PBEsol on HSE06 geometries predicts that the point defect Tiᵢ in beta-Si₃N₄ (space group P6₃/m) (charge +2, spin 1, about S6 symmetry, nucleus: N with 3 Si at 1.73 to 1.75 Å, 3.25 Å from the atom with the most spin, mean of 6 alike) has an isotropic ¹⁴N hyperfine coupling a of 0.80 MHz, an axial ¹⁴N hyperfine coupling b (A∥ = a + 2b) of 0.32 MHz, a quadrupole coupling eQVzz/h of ¹⁴N of -2.02 MHz and a net spin on the atom (in its Voronoi cell) of 0.012 electrons.
PBEsol on HSE06 geometries gives the V_Ga–O_N pair in alpha-GaN (charge -1, spin 1/2, about C1 symmetry, nucleus: N with 4 Ga at 1.94 to 1.96 Å, 2.97 Å from the atom with the most spin) an isotropic ¹⁴N hyperfine coupling a of 2.85 MHz, an axial ¹⁴N hyperfine coupling b (A∥ = a + 2b) of 1.96 MHz, a quadrupole coupling eQVzz/h of ¹⁴N of -0.13 MHz and a net spin on the atom (in its Voronoi cell) of 0.036 electrons.